| compound | space group | system | theory | Ni–C nearest-neighbour bond length for charge +1 [angstrom] | off-center displacement of Ni (charge state +1) [angstrom] | Ni–C nearest-neighbour bond length for charge -1 [angstrom] | off-center displacement of Ni (charge state -1) [angstrom] | Ni–C nearest-neighbour bond length for charge -2 [angstrom] | off-center displacement of Ni (charge state -2) [angstrom] |
|---|---|---|---|---|---|---|---|---|---|
| C | Fd-3m | Ni on C's site | DFT-r2SCAN | 1.74 | 0.09 | 1.75 | 0.00 | 1.74 | 0.11 |